Simulation summary

* monoclinic hafnium dioxide, fluorine–silicon defect pair (FO–SiHf), charge 0, spin 1/2, on the O site with 3 Hf at a mean 2.08 Å, about C1 symmetry, nucleus: O with 1 Si at 1.72 Å and 2 Hf at 2.12 to 2.13 Å, 1.72 Å from the atom with the most spin: DD-PBE0 on HSE06 geometries ¹⁷O isotropic hyperfine coupling constant -34.3 MHz, axial component of the ¹⁷O hyperfine tensor, (A∥ − A_iso)/2 -8.15 MHz, site spin magnetisation (Voronoi-cell integration) 0.049 electrons
* θ-aluminium oxide (C2/m, #12), fluorine–magnesium defect pair (FO–MgAl), charge +1, spin 1/2, on the O site with 3 Al at a mean 1.83 Å and the Al site with 6 O at a mean 1.93 Å, about C1 symmetry, nucleus: O with 3 Al at 1.76 to 1.89 Å, 2.95 Å from the atom with the most spin: DD-PBE0 on HSE06 geometries (remark: HSE06, which gave the structure, may spread the hole too far) ¹⁷O isotropic hyperfine coupling constant -5.68 MHz, axial component of the ¹⁷O hyperfine tensor, (A∥ − A_iso)/2 -4.89 MHz, CQ(¹⁷O) 2.61 MHz, site spin magnetisation (Voronoi-cell integration) 0.025 electrons
* monoclinic ZrO2 (P21/c), Al on Zr's site next to Ge on Zr's site, charge 0, spin 1/2, about C1 symmetry, nucleus: O with 1 Al at 1.96 Å and 2 Zr at 2.02 to 2.04 Å, 2.5 Å from the atom with the most spin: r²SCAN on HSE06 geometries (remark: a lower, rearranged state exists; in a test radical the isotropic part was over 25% off the all-electron value) ¹⁷O isotropic hyperfine coupling constant -10.8 MHz, axial component of the ¹⁷O hyperfine tensor, (A∥ − A_iso)/2 -9.31 MHz
* alpha-quartz silicon dioxide, sulfur–tin defect pair (SO–SnSi), charge -1, spin 1/2, about C1 symmetry, nucleus: O with 1 Si at 1.57 Å and 1 Sn at 2.00 Å, 2.0 Å from the atom with the most spin: PBEsol on HSE06 geometries ¹⁷O isotropic hyperfine coupling constant -21.5 MHz, axial component of the ¹⁷O hyperfine tensor, (A∥ − A_iso)/2 -1.74 MHz, CQ(¹⁷O) -4.82 MHz, site spin magnetisation (Voronoi-cell integration) 0.012 electrons
* rutile GeO2 (P42/mnm), vanadium (V, which isn't a vacancy) on Ge's site, charge 0, spin 1/2, about D2h symmetry, nucleus: O with 2 Ge at 1.88 Å and 1 V at 1.92 Å, 1.92 Å from the atom with the most spin, mean of 2 alike: HSE06 ¹⁷O isotropic hyperfine coupling constant 4.48 MHz, axial component of the ¹⁷O hyperfine tensor, (A∥ − A_iso)/2 0.80 MHz, CQ(¹⁷O) 6.21 MHz, asymmetry of the EFG tensor 0.23, site spin magnetisation (Voronoi-cell integration) -0.013 electrons, Ns↑ − Ns↓ in the atom's PAW sphere -0.001 electrons
* beta-gallia, calcium–indium defect pair (CaGa–InGa), charge 0, spin 1/2, on the Ga site with 6 O at a mean 2.00 Å and the Ga site with 6 O at a mean 2.00 Å, about C1 symmetry, nucleus: O with 3 Ga at 1.84 to 1.97 Å, 2.79 Å from the atom with the most spin: DD-PBE0 on HSE06 geometries ¹⁷O isotropic hyperfine coupling constant -13.0 MHz, axial component of the ¹⁷O hyperfine tensor, (A∥ − A_iso)/2 -10.0 MHz, CQ(¹⁷O) 4.32 MHz, site spin magnetisation (Voronoi-cell integration) 0.055 electrons
* HZO (Pc, #7), magnesium–tungsten defect pair (MgHf–WHf), polar orthorhombic phase, Hf and Zr in alternate (001) planes, charge -1, spin 1/2, about C1 symmetry, nucleus: O with 2 Zr at 2.13 to 2.22 Å, 1 W at 2.15 Å and 1 Mg at 2.16 Å, 2.15 Å from the atom with the most spin: HSE06 ¹⁷O isotropic hyperfine coupling constant -0.85 MHz, axial component of the ¹⁷O hyperfine tensor, (A∥ − A_iso)/2 -4.39 MHz, site spin magnetisation (Voronoi-cell integration) 0.031 electrons, p-projected spin magnetization within the atom's PAW sphere 0.012 electrons